| Formula | Case | Method | Remark | E_seg (referenced to the film center, negative if favorable) [eV per Al] |
|---|---|---|---|---|
| slab model of the antipolar orthorhombic Pbca HfO₂ (001) surface (free-standing, 6 cation layers) | 10.0 × 5.2 × 5.0 Å indexing cell, bare, 1 Hf replaced by Al and 1 H in interstitial sites per 52 Å² cell, dopants in the second cation layer | r2SCAN+rVV10 | this method missed its lab check; includes a lasting rearrangement of the host; includes a move of the H to the surface | -1.788 |